DFT results

crystal & symmetry & functional & result \\
\hline
Cd1 Cl8 Mn2 Sn1 & P2/m, #10 & HSE & sizes of the largest moments within atomic spheres (Mn) 4.51 μB \\
F5 Fr1 Ni1 Pd1 & Imma, #74 & HSE & sizes of the largest moments within atomic spheres (Ni) 1.76 μB \\